Computed values

| crystal | case | method | remark | energy relative to bulk rutile (P42/mnm) [meV per cation] |
|---|---|---|---|---|
| freestanding rutile-type TiO₂ (P42/mnm) nanosheet with (110) faces and a thickness of 4 cation layers | bare | one-shot HSE06 on r2SCAN+rVV10 orbitals and geometries | not checked against measurements; these methods wrongly put other TiO2 phases below rutile | 138.1 |